Relaxed structures from a DFT study of Mo(CH2CHCH2)Cp(CO)2 adsorbed on Mo(321) precovered with 1.8 CH2CHCH2 per nm²

They can include metastable forms and reference structures, such as a clean host or a free molecule. Learned potentials proposed many of the starting structures, and made any amorphous part.

A slab (C9H15Mo99), relaxed in rev-vdW-DF2 with the first 45 atoms held:
123
Lattice="13.6343 0 0 -5.9991 12.2436 0 0 0 27.5" pbc="T T F"
Mo 0 0 6
Mo 2.363 1.36 6
Mo 4.727 2.721 6
Mo 7.09 4.081 6
Mo 9.453 5.442 6
Mo -1.818 6.802 6
Mo 0.545 8.162 6
Mo 2.909 9.523 6
Mo 5.272 10.883 6
Mo 9.271 0.291 6.841
Mo 11.635 1.652 6.841
Mo 0.364 3.012 6.841
Mo 2.727 4.373 6.841
Mo 5.09 5.733 6.841
Mo 7.453 7.093 6.841
Mo -3.818 8.454 6.841
Mo -1.454 9.814 6.841
Mo 0.909 11.175 6.841
Mo 4.908 0.583 7.683
Mo 7.272 1.943 7.683
Mo 9.635 3.304 7.683
Mo -1.636 4.664 7.683
Mo 0.727 6.025 7.683
Mo 3.09 7.385 7.683
Mo 5.454 8.745 7.683
Mo 7.817 10.106 7.683
Mo -3.454 11.466 7.683
Mo 0.545 0.875 8.525
Mo 2.909 2.235 8.525
Mo 5.272 3.595 8.525
Mo 7.635 4.956 8.525
Mo 9.998 6.316 8.525
Mo -1.272 7.677 8.525
Mo 1.091 9.037 8.525
Mo 3.454 10.397 8.525
Mo 5.817 11.758 8.525
Mo 9.817 1.166 9.366
Mo 12.18 2.526 9.366
Mo 0.909 3.887 9.366
Mo 3.272 5.247 9.366
Mo 5.636 6.608 9.366
Mo 7.999 7.968 9.366
Mo -3.272 9.328 9.366
Mo -0.909 10.689 9.366
Mo 1.454 12.049 9.366
Mo 3.097 0.117 10.222
Mo 5.453 1.476 10.226
Mo 7.813 2.84 10.223
Mo 10.175 4.198 10.217
Mo -1.087 5.558 10.222
Mo 1.274 6.917 10.217
Mo 3.635 8.274 10.216
Mo 6.003 9.635 10.215
Mo -5.27 11.001 10.212
Mo -3.073 7.219 11.042
Mo 12.39 0.411 11.063
Mo 1.122 1.786 11.069
Mo 3.486 3.145 11.079
Mo 5.833 4.491 11.055
Mo 8.198 5.86 11.077
Mo -0.705 8.586 11.069
Mo 1.667 9.944 11.066
Mo 4.029 11.302 11.063
Mo -0.928 3.406 11.85
Mo 8.014 0.707 11.906
Mo 10.361 2.05 11.872
Mo 1.46 4.779 11.914
Mo 3.816 6.131 11.888
Mo 6.17 7.492 11.89
Mo 8.53 8.847 11.901
Mo -2.734 10.213 11.888
Mo -0.354 11.588 11.933
Mo 3.632 0.985 12.794
Mo 6.003 2.337 12.781
Mo 8.369 3.679 12.755
Mo 10.727 5.046 12.762
Mo -0.543 6.392 12.759
Mo 1.839 7.768 12.775
Mo 4.221 9.15 12.772
Mo 6.566 10.514 12.77
Mo -4.694 11.868 12.762
Mo 12.881 1.288 13.452
Mo 1.585 2.618 13.47
Mo 3.957 4 13.477
Mo 6.337 5.367 13.506
Mo 8.738 6.721 13.472
Mo -2.544 8.09 13.493
Mo -0.152 9.404 13.491
Mo 2.171 10.761 13.479
Mo 4.517 12.147 13.471
Mo 6.204 0.163 14.235
Mo 8.565 1.531 14.231
Mo 10.925 2.922 14.268
Mo -0.372 4.31 14.343
Mo 1.994 5.622 14.294
Mo 4.272 7.011 14.308
Mo 6.715 8.259 14.342
Mo -4.638 9.744 14.294
Mo -2.203 10.975 14.324
H 6.912 5.291 15.532
C 7.502 6.276 15.471
H -2.025 8.032 15.541
C -1.4 8.993 15.48
H 8.563 6.037 15.717
H -0.347 8.737 15.741
C 5.489 7.506 16.215
C -3.404 10.239 16.204
C -1.636 3.928 16.271
C -0.863 5.15 16.306
C 0.59 5.149 16.274
H -1.396 6.101 16.256
H 4.937 6.51 16.272
C 6.928 7.331 16.309
H -3.955 9.245 16.267
C -1.965 10.067 16.3
H 10.913 4.078 16.437
H 1.043 6.148 16.448
H -1.241 3.052 16.803
H 1.111 4.356 16.828
H 5.027 8.237 16.889
H -3.869 10.981 16.864
H 7.525 7.809 17.089
H -1.364 10.551 17.073

A slab (C9H15Mo99), relaxed in rev-vdW-DF2 with the first 45 atoms held:
123
Lattice="13.6343 0 0 -5.9991 12.2436 0 0 0 27.5" pbc="T T F"
Mo 0 0 6
Mo 2.363 1.36 6
Mo 4.727 2.721 6
Mo 7.09 4.081 6
Mo 9.453 5.442 6
Mo -1.818 6.802 6
Mo 0.545 8.162 6
Mo 2.909 9.523 6
Mo 5.272 10.883 6
Mo 9.271 0.291 6.841
Mo 11.635 1.652 6.841
Mo 0.364 3.012 6.841
Mo 2.727 4.373 6.841
Mo 5.09 5.733 6.841
Mo 7.453 7.093 6.841
Mo -3.818 8.454 6.841
Mo -1.454 9.814 6.841
Mo 0.909 11.175 6.841
Mo 4.908 0.583 7.683
Mo 7.272 1.943 7.683
Mo 9.635 3.304 7.683
Mo -1.636 4.664 7.683
Mo 0.727 6.025 7.683
Mo 3.09 7.385 7.683
Mo 5.454 8.745 7.683
Mo 7.817 10.106 7.683
Mo -3.454 11.466 7.683
Mo 0.545 0.875 8.525
Mo 2.909 2.235 8.525
Mo 5.272 3.595 8.525
Mo 7.635 4.956 8.525
Mo 9.998 6.316 8.525
Mo -1.272 7.677 8.525
Mo 1.091 9.037 8.525
Mo 3.454 10.397 8.525
Mo 5.817 11.758 8.525
Mo 9.817 1.166 9.366
Mo 12.18 2.526 9.366
Mo 0.909 3.887 9.366
Mo 3.272 5.247 9.366
Mo 5.636 6.608 9.366
Mo 7.999 7.968 9.366
Mo -3.272 9.328 9.366
Mo -0.909 10.689 9.366
Mo 1.454 12.049 9.366
Mo 3.083 0.116 10.215
Mo 5.455 1.471 10.222
Mo 7.815 2.838 10.224
Mo 10.173 4.197 10.215
Mo -1.089 5.552 10.222
Mo 1.271 6.92 10.223
Mo 3.629 8.278 10.215
Mo 6 9.633 10.222
Mo -5.274 11.001 10.223
Mo 12.387 0.413 11.066
Mo 1.116 1.784 11.072
Mo 3.481 3.145 11.069
Mo 5.842 4.494 11.066
Mo 8.206 5.865 11.072
Mo -3.063 7.226 11.069
Mo -0.702 8.575 11.066
Mo 1.661 9.946 11.072
Mo 4.027 11.307 11.069
Mo 7.997 0.7 11.917
Mo 10.353 2.058 11.878
Mo -0.932 3.406 11.856
Mo 1.452 4.781 11.917
Mo 3.809 6.139 11.877
Mo 6.158 7.487 11.856
Mo 8.542 8.862 11.917
Mo -2.736 10.22 11.877
Mo -0.387 11.568 11.856
Mo 3.652 0.952 12.768
Mo 6.008 2.32 12.782
Mo 8.377 3.668 12.789
Mo 10.742 5.033 12.769
Mo -0.536 6.401 12.782
Mo 1.832 7.749 12.788
Mo 4.198 9.115 12.769
Mo 6.553 10.482 12.782
Mo -4.712 11.83 12.789
Mo 12.869 1.283 13.462
Mo 1.595 2.602 13.463
Mo 3.957 3.995 13.455
Mo 6.325 5.364 13.462
Mo 8.685 6.683 13.463
Mo -2.587 8.076 13.455
Mo -0.22 9.446 13.462
Mo 2.14 10.764 13.463
Mo 4.503 12.158 13.455
Mo 8.564 1.539 14.288
Mo 10.95 2.934 14.29
Mo 2.02 5.62 14.287
Mo 4.406 7.015 14.29
Mo 6.74 8.393 14.35
Mo -4.525 9.701 14.287
Mo -2.139 11.096 14.29
Mo 6.194 0.231 14.35
Mo -0.349 4.312 14.35
H 5.173 2.106 16.182
H -1.367 6.187 16.184
H 5.72 10.267 16.183
C 5.688 1.147 16.274
C 7.14 1.117 16.259
C -1.638 4.011 16.266
C -0.852 5.227 16.275
C 0.6 5.197 16.258
C 5.45 8.091 16.265
C 6.236 9.308 16.274
C 7.688 9.278 16.259
C -1.096 12.174 16.265
H 3.816 0.099 16.404
H 7.611 2.112 16.405
H 10.91 4.181 16.407
H 1.071 6.193 16.404
H 4.364 8.261 16.405
H 8.158 10.274 16.405
H 7.641 0.328 16.838
H -1.26 3.154 16.84
H 1.1 4.408 16.837
H 5.828 7.235 16.84
H 8.188 8.489 16.837
H -0.719 11.317 16.84

A slab (C9H15Mo99), relaxed in rev-vdW-DF2 with the first 45 atoms held:
123
Lattice="13.6343 0 0 -5.9991 12.2436 0 0 0 27.5" pbc="T T F"
Mo 0 0 6
Mo 2.363 1.36 6
Mo 4.727 2.721 6
Mo 7.09 4.081 6
Mo 9.453 5.442 6
Mo -1.818 6.802 6
Mo 0.545 8.162 6
Mo 2.909 9.523 6
Mo 5.272 10.883 6
Mo 9.271 0.291 6.841
Mo 11.635 1.652 6.841
Mo 0.364 3.012 6.841
Mo 2.727 4.373 6.841
Mo 5.09 5.733 6.841
Mo 7.453 7.093 6.841
Mo -3.818 8.454 6.841
Mo -1.454 9.814 6.841
Mo 0.909 11.175 6.841
Mo 4.908 0.583 7.683
Mo 7.272 1.943 7.683
Mo 9.635 3.304 7.683
Mo -1.636 4.664 7.683
Mo 0.727 6.025 7.683
Mo 3.09 7.385 7.683
Mo 5.454 8.745 7.683
Mo 7.817 10.106 7.683
Mo -3.454 11.466 7.683
Mo 0.545 0.875 8.525
Mo 2.909 2.235 8.525
Mo 5.272 3.595 8.525
Mo 7.635 4.956 8.525
Mo 9.998 6.316 8.525
Mo -1.272 7.677 8.525
Mo 1.091 9.037 8.525
Mo 3.454 10.397 8.525
Mo 5.817 11.758 8.525
Mo 9.817 1.166 9.366
Mo 12.18 2.526 9.366
Mo 0.909 3.887 9.366
Mo 3.272 5.247 9.366
Mo 5.636 6.608 9.366
Mo 7.999 7.968 9.366
Mo -3.272 9.328 9.366
Mo -0.909 10.689 9.366
Mo 1.454 12.049 9.366
Mo 3.098 0.122 10.22
Mo 5.447 1.47 10.225
Mo 7.821 2.831 10.216
Mo 10.177 4.196 10.215
Mo -1.09 5.558 10.211
Mo 1.276 6.918 10.215
Mo 3.635 8.276 10.223
Mo 6.001 9.637 10.212
Mo -5.265 10.999 10.218
Mo -3.072 7.209 11.039
Mo 12.392 0.416 11.066
Mo 1.131 1.772 11.073
Mo 3.486 3.143 11.071
Mo 5.844 4.509 11.068
Mo 8.212 5.859 11.073
Mo -0.707 8.585 11.067
Mo 1.667 9.945 11.064
Mo 4.029 11.304 11.066
Mo 8.029 0.692 11.917
Mo 10.378 2.068 11.903
Mo -0.919 3.418 11.862
Mo 1.455 4.764 11.856
Mo 3.826 6.156 11.913
Mo 6.193 7.508 11.903
Mo 8.537 8.846 11.886
Mo -2.745 10.23 11.893
Mo -0.372 11.575 11.887
Mo 6.075 2.333 12.749
Mo -0.522 6.4 12.73
Mo 8.387 3.704 12.782
Mo 10.745 5.057 12.765
Mo 1.821 7.765 12.79
Mo 4.194 9.127 12.785
Mo 6.559 10.499 12.762
Mo -4.706 11.869 12.76
Mo 3.664 0.98 12.876
Mo 12.871 1.252 13.467
Mo 1.558 2.678 13.479
Mo 4.023 3.956 13.48
Mo 6.327 5.324 13.477
Mo 8.695 6.699 13.475
Mo -2.568 8.064 13.475
Mo -0.152 9.467 13.466
Mo 2.169 10.773 13.486
Mo 4.527 12.113 13.489
Mo 8.604 1.522 14.246
Mo 10.933 2.899 14.232
Mo 6.194 0.244 14.288
Mo -0.344 4.292 14.277
Mo 1.988 5.694 14.337
Mo 4.372 6.946 14.285
Mo 6.731 8.338 14.254
Mo -4.69 9.703 14.297
Mo -2.268 10.885 14.391
C 3.328 2.138 14.894
C 4.09 0.902 15.328
H 3.884 3.032 15.341
H 2.318 2.137 15.416
C -1.408 8.934 15.424
H -1.938 7.912 15.458
H -0.323 8.753 15.627
H 3.381 0.168 15.8
C 5.34 1.057 16.103
H -3.968 9.03 16.228
C -3.451 10.04 16.237
C 0.751 5.267 16.277
C 3.018 6.419 16.279
C 1.567 6.462 16.337
H 1.076 7.436 16.346
C -2.004 9.921 16.317
H 5.63 2.08 16.371
H -0.324 5.451 16.471
H 3.498 7.398 16.488
H 1.122 4.37 16.794
H 3.528 5.592 16.792
H 5.46 0.346 16.931
H -3.937 10.716 16.951
H -1.417 10.39 17.112

A slab (C9H15Mo99), relaxed in rev-vdW-DF2 with the first 45 atoms held:
123
Lattice="13.6343 0 0 -5.9991 12.2436 0 0 0 27.5" pbc="T T F"
Mo 0 0 6
Mo 2.363 1.36 6
Mo 4.727 2.721 6
Mo 7.09 4.081 6
Mo 9.453 5.442 6
Mo -1.818 6.802 6
Mo 0.545 8.162 6
Mo 2.909 9.523 6
Mo 5.272 10.883 6
Mo 9.271 0.291 6.841
Mo 11.635 1.652 6.841
Mo 0.364 3.012 6.841
Mo 2.727 4.373 6.841
Mo 5.09 5.733 6.841
Mo 7.453 7.093 6.841
Mo -3.818 8.454 6.841
Mo -1.454 9.814 6.841
Mo 0.909 11.175 6.841
Mo 4.908 0.583 7.683
Mo 7.272 1.943 7.683
Mo 9.635 3.304 7.683
Mo -1.636 4.664 7.683
Mo 0.727 6.025 7.683
Mo 3.09 7.385 7.683
Mo 5.454 8.745 7.683
Mo 7.817 10.106 7.683
Mo -3.454 11.466 7.683
Mo 0.545 0.875 8.525
Mo 2.909 2.235 8.525
Mo 5.272 3.595 8.525
Mo 7.635 4.956 8.525
Mo 9.998 6.316 8.525
Mo -1.272 7.677 8.525
Mo 1.091 9.037 8.525
Mo 3.454 10.397 8.525
Mo 5.817 11.758 8.525
Mo 9.817 1.166 9.366
Mo 12.18 2.526 9.366
Mo 0.909 3.887 9.366
Mo 3.272 5.247 9.366
Mo 5.636 6.608 9.366
Mo 7.999 7.968 9.366
Mo -3.272 9.328 9.366
Mo -0.909 10.689 9.366
Mo 1.454 12.049 9.366
Mo 3.09 0.116 10.217
Mo 5.45 1.471 10.217
Mo 7.817 2.836 10.22
Mo 10.176 4.199 10.214
Mo -1.087 5.556 10.221
Mo 1.274 6.913 10.231
Mo 3.63 8.284 10.223
Mo 5.991 9.637 10.214
Mo -5.27 10.997 10.219
Mo 12.384 0.421 11.056
Mo 1.12 1.784 11.062
Mo 3.482 3.145 11.07
Mo 5.845 4.499 11.069
Mo 8.207 5.852 11.067
Mo -3.062 7.225 11.069
Mo -0.697 8.586 11.077
Mo 1.651 9.932 11.055
Mo 4.014 11.302 11.072
Mo 8.523 8.847 11.849
Mo 7.983 0.691 11.893
Mo 10.34 2.052 11.893
Mo -0.927 3.406 11.853
Mo 1.463 4.782 11.922
Mo 3.832 6.153 11.91
Mo 6.176 7.494 11.872
Mo -2.729 10.222 11.914
Mo -0.367 11.573 11.889
Mo 3.663 0.957 12.774
Mo 6.034 2.345 12.773
Mo 8.368 3.695 12.792
Mo 10.746 5.026 12.77
Mo -0.54 6.396 12.784
Mo 1.823 7.772 12.792
Mo 4.19 9.12 12.756
Mo 6.551 10.489 12.757
Mo -4.727 11.838 12.774
Mo 12.892 1.308 13.449
Mo 1.6 2.595 13.469
Mo 3.964 3.954 13.477
Mo 6.325 5.348 13.47
Mo 8.691 6.729 13.454
Mo -2.598 8.05 13.457
Mo -0.232 9.437 13.475
Mo 2.162 10.807 13.506
Mo 4.564 12.163 13.464
Mo 4.387 6.979 14.244
Mo 6.095 0.206 14.312
Mo 8.52 1.455 14.329
Mo 10.94 2.936 14.279
Mo 2.032 5.616 14.283
Mo 6.743 8.364 14.272
Mo -4.557 9.749 14.344
Mo -2.186 11.067 14.296
Mo -0.342 4.314 14.351
H 2.752 10.75 15.53
C 3.34 11.734 15.46
H 4.406 11.501 15.697
C 7.327 0.711 16.213
H -1.38 6.179 16.184
H -5.58 11.612 16.181
C 8.77 0.55 16.297
C -1.64 4.004 16.264
C -0.86 5.222 16.281
C 0.591 5.203 16.263
C 7.784 9.438 16.263
C -3.613 10.627 16.263
C -5.065 10.652 16.278
H 0.788 11.955 16.284
H 10.907 4.17 16.402
H 1.058 6.199 16.409
H 6.697 9.603 16.402
H -3.145 11.622 16.419
H -1.26 3.146 16.836
H 1.099 4.413 16.832
H 8.161 8.575 16.828
H -3.112 9.836 16.838
H 6.863 1.446 16.882
H 9.373 1.031 17.073

A slab (C19H25Mo100O2), relaxed in rev-vdW-DF2 with the first 45 atoms held:
146
Lattice="13.6343 0 0 -5.9991 12.2436 0 0 0 25" pbc="T T F"
Mo 0 0 6
Mo 2.363 1.36 6
Mo 4.727 2.721 6
Mo 7.09 4.081 6
Mo 9.453 5.442 6
Mo -1.818 6.802 6
Mo 0.545 8.162 6
Mo 2.909 9.523 6
Mo 5.272 10.883 6
Mo 9.271 0.291 6.841
Mo 11.635 1.652 6.841
Mo 0.364 3.012 6.841
Mo 2.727 4.373 6.841
Mo 5.09 5.733 6.841
Mo 7.453 7.093 6.841
Mo -3.818 8.454 6.841
Mo -1.454 9.814 6.841
Mo 0.909 11.175 6.841
Mo 4.908 0.583 7.683
Mo 7.272 1.943 7.683
Mo 9.635 3.304 7.683
Mo -1.636 4.664 7.683
Mo 0.727 6.025 7.683
Mo 3.09 7.385 7.683
Mo 5.454 8.745 7.683
Mo 7.817 10.106 7.683
Mo -3.454 11.466 7.683
Mo 0.545 0.875 8.525
Mo 2.909 2.235 8.525
Mo 5.272 3.595 8.525
Mo 7.635 4.956 8.525
Mo 9.998 6.316 8.525
Mo -1.272 7.677 8.525
Mo 1.091 9.037 8.525
Mo 3.454 10.397 8.525
Mo 5.817 11.758 8.525
Mo 9.817 1.166 9.366
Mo 12.18 2.526 9.366
Mo 0.909 3.887 9.366
Mo 3.272 5.247 9.366
Mo 5.636 6.608 9.366
Mo 7.999 7.968 9.366
Mo -3.272 9.328 9.366
Mo -0.909 10.689 9.366
Mo 1.454 12.049 9.366
Mo 3.081 0.112 10.227
Mo 5.447 1.48 10.209
Mo 7.81 2.836 10.219
Mo 10.173 4.188 10.212
Mo -1.092 5.549 10.194
Mo 1.272 6.918 10.213
Mo 3.637 8.283 10.218
Mo 6.016 9.643 10.227
Mo -5.268 11.003 10.235
Mo 3.467 3.146 11.047
Mo 8.197 5.857 11.018
Mo -3.098 7.196 11.006
Mo -0.694 8.586 11.046
Mo 1.644 9.934 11.047
Mo 12.402 0.405 11.077
Mo 1.109 1.783 11.081
Mo 5.837 4.503 11.067
Mo 4.035 11.292 11.072
Mo 7.995 0.686 11.879
Mo 10.339 2.035 11.869
Mo -0.919 3.39 11.871
Mo 1.446 4.779 11.916
Mo 3.798 6.132 11.878
Mo 6.188 7.484 11.89
Mo -2.725 10.223 11.867
Mo -0.362 11.553 11.905
Mo 8.556 8.867 11.96
Mo 3.693 1.028 12.718
Mo 6.036 2.351 12.737
Mo 10.732 5.038 12.701
Mo -0.522 6.408 12.665
Mo 4.178 9.137 12.749
Mo 8.364 3.716 12.771
Mo 1.827 7.796 12.78
Mo 6.571 10.472 12.806
Mo -4.653 11.895 12.887
Mo -2.478 8.073 13.43
Mo 12.838 1.314 13.506
Mo 1.642 2.635 13.503
Mo 3.963 4.022 13.507
Mo 6.385 5.361 13.456
Mo 2.18 10.834 13.51
Mo 4.568 12.142 13.479
Mo 8.735 6.699 13.584
Mo -0.127 9.463 13.579
Mo 6.111 0.317 14.279
Mo 8.546 1.463 14.328
Mo 10.894 2.881 14.289
Mo -0.482 4.335 14.338
Mo 4.314 6.898 14.323
Mo 6.538 8.345 14.313
Mo -2.166 11.088 14.283
Mo 1.816 5.673 14.364
Mo -4.473 9.496 14.457
C 0.979 0.784 14.91
H -1.896 6.082 14.922
H -0.017 0.752 15.448
H 1.498 1.703 15.356
C 5.157 4.931 15.432
C -1.931 8.842 15.36
C -4.199 11.828 15.351
H 4.574 3.944 15.521
C 8.668 7.675 15.45
H 2.712 10.763 15.547
C 3.315 11.739 15.483
H 6.233 4.699 15.636
O -0.943 9.662 15.64
H 4.371 11.49 15.734
C -1.472 5.594 15.877
H -4.854 11.073 15.87
H 0.315 6.836 15.97
O 7.752 8.57 15.966
C -2.003 4.228 16.097
H 10.511 4.21 16.058
C -0.012 5.782 16.077
C -2.94 12.067 16.081
C 7.305 0.747 16.222
C 3.175 6.152 16.238
Mo -3.05 7.426 16.207
C 8.748 0.568 16.306
H 3.321 0.872 16.26
H 2.655 5.149 16.292
C 4.619 5.994 16.284
H 0.751 12.005 16.297
H 6.857 1.491 16.892
H 2.729 6.866 16.941
H -2.76 11.42 16.948
H -1.643 3.709 16.999
H 0.373 5.33 17.003
H 5.242 6.466 17.048
H 9.351 1.046 17.083
H -4.144 9.678 17.893
C -3.673 8.707 18.027
H 8.203 7.321 18.102
H -1.479 9.199 18.093
C 9.278 7.46 18.152
C -2.27 8.456 18.151
C 10.251 6.439 18.324
C -2.095 7.062 18.333
H 10.053 5.375 18.427
H -1.142 6.552 18.435

A slab (C19H25Mo100O2), relaxed in rev-vdW-DF2 with the first 45 atoms held:
146
Lattice="13.6343 0 0 -5.9991 12.2436 0 0 0 25" pbc="T T F"
Mo 0 0 6
Mo 2.363 1.36 6
Mo 4.727 2.721 6
Mo 7.09 4.081 6
Mo 9.453 5.442 6
Mo -1.818 6.802 6
Mo 0.545 8.162 6
Mo 2.909 9.523 6
Mo 5.272 10.883 6
Mo 9.271 0.291 6.841
Mo 11.635 1.652 6.841
Mo 0.364 3.012 6.841
Mo 2.727 4.373 6.841
Mo 5.09 5.733 6.841
Mo 7.453 7.093 6.841
Mo -3.818 8.454 6.841
Mo -1.454 9.814 6.841
Mo 0.909 11.175 6.841
Mo 4.908 0.583 7.683
Mo 7.272 1.943 7.683
Mo 9.635 3.304 7.683
Mo -1.636 4.664 7.683
Mo 0.727 6.025 7.683
Mo 3.09 7.385 7.683
Mo 5.454 8.745 7.683
Mo 7.817 10.106 7.683
Mo -3.454 11.466 7.683
Mo 0.545 0.875 8.525
Mo 2.909 2.235 8.525
Mo 5.272 3.595 8.525
Mo 7.635 4.956 8.525
Mo 9.998 6.316 8.525
Mo -1.272 7.677 8.525
Mo 1.091 9.037 8.525
Mo 3.454 10.397 8.525
Mo 5.817 11.758 8.525
Mo 9.817 1.166 9.366
Mo 12.18 2.526 9.366
Mo 0.909 3.887 9.366
Mo 3.272 5.247 9.366
Mo 5.636 6.608 9.366
Mo 7.999 7.968 9.366
Mo -3.272 9.328 9.366
Mo -0.909 10.689 9.366
Mo 1.454 12.049 9.366
Mo 3.089 0.119 10.208
Mo 5.437 1.466 10.218
Mo 7.819 2.824 10.211
Mo 10.19 4.191 10.198
Mo -1.098 5.562 10.21
Mo 1.284 6.93 10.22
Mo 6.01 9.631 10.238
Mo -5.282 11.006 10.214
Mo 3.632 8.271 10.257
Mo 5.827 4.49 11.005
Mo 8.206 5.854 11.043
Mo 12.383 0.425 11.077
Mo 1.135 1.773 11.076
Mo 3.475 3.147 11.075
Mo -3.094 7.199 11.07
Mo -0.705 8.582 11.051
Mo 1.678 9.943 11.077
Mo 4.024 11.284 11.05
Mo -2.752 10.254 11.839
Mo 8.013 0.659 11.869
Mo 10.367 2.062 11.882
Mo -0.908 3.437 11.907
Mo 1.47 4.779 11.877
Mo 3.818 6.14 11.911
Mo 6.201 7.499 11.925
Mo 8.588 8.832 11.925
Mo -0.379 11.598 11.867
Mo 6.057 2.306 12.712
Mo 8.39 3.659 12.686
Mo -0.482 6.469 12.7
Mo 10.708 5.089 12.79
Mo 4.276 9.139 12.811
Mo 6.571 10.523 12.764
Mo -4.711 11.89 12.762
Mo 3.641 1.018 12.876
Mo 1.857 7.782 12.923
Mo 6.333 5.26 13.408
Mo -0.212 9.545 13.396
Mo 12.931 1.313 13.498
Mo 1.565 2.696 13.504
Mo 4.017 3.955 13.486
Mo 2.212 10.791 13.506
Mo 4.543 12.165 13.509
Mo -2.488 8.021 13.59
Mo 8.626 6.596 13.701
Mo -0.378 4.395 14.229
Mo 6.2 0.285 14.315
Mo 8.473 1.534 14.274
Mo 1.958 5.665 14.339
Mo -4.618 9.714 14.254
Mo -2.216 10.958 14.3
Mo 10.844 2.786 14.365
Mo 4.422 6.883 14.412
Mo 6.763 8.265 14.356
C 10.586 6.173 14.684
C 3.3 2.134 14.927
O -2.361 4.946 14.975
C 1.321 9.069 14.983
C 4.007 0.871 15.339
H 2.275 2.143 15.424
H 3.834 3.017 15.394
C 1.477 7.651 15.403
H 0.328 9.412 15.419
H 2.105 9.742 15.443
C 11.663 0.876 15.477
C 7.44 5.182 15.465
H 5.115 12.113 15.538
H 8.267 4.493 15.643
C -2.729 9.223 15.56
H 12.743 0.673 15.69
C 6.062 4.757 15.698
H 3.243 0.154 15.754
H 0.523 7.247 15.777
H 5.835 3.711 15.893
C 7.542 6.609 15.888
Mo 9.68 7.68 15.894
C 2.691 7.083 15.973
C 5.242 0.925 16.15
H 3.506 7.858 16.074
C 9.63 2.046 16.236
C 6.139 7.045 16.24
O -2.011 10.102 16.208
H 9.09 1.047 16.291
C 11.076 1.908 16.328
C 5.297 5.851 16.256
H 5.519 1.899 16.573
H 8.213 6.71 16.808
H 5.313 0.118 16.894
H 9.156 2.763 16.92
H 2.587 6.524 16.915
H 4.525 5.684 17.008
H 6.007 7.825 16.999
H 11.671 2.42 17.089
H -1.761 7.785 17.556
C -2.6 7.096 17.69
H -2.334 6.046 17.83
H -3.671 9.708 17.845
C -4.338 8.852 17.956
C 9.812 7.568 18.221
H 8.281 9.081 18.287
H 9.136 6.824 18.662
